Calculated properties

gaseous CFBr2, name: dibromofluoromethyl radical
functional: binary-encounter-Bethe (BEB) theory on G0W0 levels//ωB97X-D3(BJ)
remark: not checked against measurements
electron-impact ionization rate coefficient (Maxwellian electrons, kT = 2 eV): 2.8e-16 m³/s
electron-impact ionization rate coefficient (Maxwellian electrons, kT = 3 eV): 2.3e-15 m³/s
electron-impact ionization rate coefficient (Maxwellian electrons, kT = 5 eV): 1.5e-14 m³/s
electron-impact ionization rate coefficient (Maxwellian electrons, kT = 10 eV): 7.7e-14 m³/s

gaseous Ir(acac)(CO), name: (acetylacetonato)(carbonyl)iridium
functional: binary-encounter-Bethe (BEB) theory on G0W0 levels//ωB97X-D3(BJ)
remark: not checked against measurements
electron-impact ionization rate coefficient (Maxwellian electrons, kT = 2 eV): 1.5e-15 m³/s
electron-impact ionization rate coefficient (Maxwellian electrons, kT = 3 eV): 8.5e-15 m³/s
electron-impact ionization rate coefficient (Maxwellian electrons, kT = 5 eV): 4.3e-14 m³/s
electron-impact ionization rate coefficient (Maxwellian electrons, kT = 10 eV): 2e-13 m³/s

gaseous SnMe3(CF3), name: trimethyl(trifluoromethyl)tin
functional: binary-encounter-Bethe (BEB) theory on G0W0 levels//ωB97X-D3(BJ)
remark: not checked against measurements
electron-impact ionization rate coefficient (Maxwellian electrons, kT = 2 eV): 2.6e-16 m³/s
electron-impact ionization rate coefficient (Maxwellian electrons, kT = 3 eV): 2.5e-15 m³/s
electron-impact ionization rate coefficient (Maxwellian electrons, kT = 5 eV): 1.9e-14 m³/s
electron-impact ionization rate coefficient (Maxwellian electrons, kT = 10 eV): 1.1e-13 m³/s

gaseous SnF3Cl, name: chlorotrifluorotin
functional: binary-encounter-Bethe (BEB) theory on G0W0 levels//ωB97X-D3(BJ)
remark: not checked against measurements
electron-impact ionization rate coefficient (Maxwellian electrons, kT = 2 eV): 4.3e-17 m³/s
electron-impact ionization rate coefficient (Maxwellian electrons, kT = 3 eV): 6.4e-16 m³/s
electron-impact ionization rate coefficient (Maxwellian electrons, kT = 5 eV): 6.5e-15 m³/s
electron-impact ionization rate coefficient (Maxwellian electrons, kT = 10 eV): 4.6e-14 m³/s

gaseous Hf(NH2)4, name: tetraamidohafnium
functional: binary-encounter-Bethe (BEB) theory on G0W0 levels//ωB97X-D3(BJ)
remark: not checked against measurements
electron-impact ionization rate coefficient (Maxwellian electrons, kT = 2 eV): 7.1e-16 m³/s
electron-impact ionization rate coefficient (Maxwellian electrons, kT = 3 eV): 4.9e-15 m³/s
electron-impact ionization rate coefficient (Maxwellian electrons, kT = 5 eV): 2.8e-14 m³/s
electron-impact ionization rate coefficient (Maxwellian electrons, kT = 10 eV): 1.3e-13 m³/s

gaseous GeI, name: iodogermylidyne radical
functional: binary-encounter-Bethe (BEB) theory on G0W0 levels//ωB97X-D3(BJ)
remark: not checked against measurements
electron-impact ionization rate coefficient (Maxwellian electrons, kT = 2 eV): 1e-15 m³/s
electron-impact ionization rate coefficient (Maxwellian electrons, kT = 3 eV): 5.9e-15 m³/s
electron-impact ionization rate coefficient (Maxwellian electrons, kT = 5 eV): 2.7e-14 m³/s
electron-impact ionization rate coefficient (Maxwellian electrons, kT = 10 eV): 1e-13 m³/s

gaseous Si(NCO)3, name: tris(isocyanato)silicon
functional: binary-encounter-Bethe (BEB) theory on G0W0 levels//ωB97X-D3(BJ)
remark: not checked against measurements
electron-impact ionization rate coefficient (Maxwellian electrons, kT = 2 eV): 2.4e-16 m³/s
electron-impact ionization rate coefficient (Maxwellian electrons, kT = 3 eV): 2.1e-15 m³/s
electron-impact ionization rate coefficient (Maxwellian electrons, kT = 5 eV): 1.5e-14 m³/s
electron-impact ionization rate coefficient (Maxwellian electrons, kT = 10 eV): 9.1e-14 m³/s

gaseous TaF2(OH), name: difluoro(hydroxo)tantalum
functional: binary-encounter-Bethe (BEB) theory on G0W0 levels//ωB97X-D3(BJ)
remark: not checked against measurements
electron-impact ionization rate coefficient (Maxwellian electrons, kT = 2 eV): 8.7e-16 m³/s
electron-impact ionization rate coefficient (Maxwellian electrons, kT = 3 eV): 4.1e-15 m³/s
electron-impact ionization rate coefficient (Maxwellian electrons, kT = 5 eV): 1.7e-14 m³/s
electron-impact ionization rate coefficient (Maxwellian electrons, kT = 10 eV): 7.1e-14 m³/s